Simulation summary

cubic AlP
functional: HSE06@PBE
computed E$_{gap}$: 2.31 eV
experimental value: band gap 2.45 eV (300 K, indirect)